Computed values

Within OFR2, a neutral interstitial He atom in triclinic PdAg2GaF6 (palladium silver gallium fluoride) (P-1, triclinic) (30-atom cell, chemical potentials of the pure elements) (remark: doubtful: it includes the strain energy of another functional's geometry) is found to have an energy of formation of 0.66 eV.

Within hybrid DFT (HSE06), a neutral S vacancy (site 1 of 3) in Y6BS5 (C2/m) (36-atom cell, from the pure elements) (remark: doubtful: it includes the strain energy of another functional's geometry) is found to have an energy of formation of 4.56 eV.

Within DFT (LDA), a neutral Se vacancy in Ge6S3SeTe2 (Pm) (48-atom cell, from the pure elements) (remark: doubtful: it includes the strain energy of another functional's geometry) is found to have an energy of formation of 2.55 eV.

A neutral Al-site vacancy (12-fold site) in trigonal Hf3CrAl2C2 (hafnium chromium aluminum carbide) (P3m1, trigonal) (32-atom cell, chemical potentials of the pure elements) was studied in DFT-PBEsol, where its energy of formation equals 2.95 eV.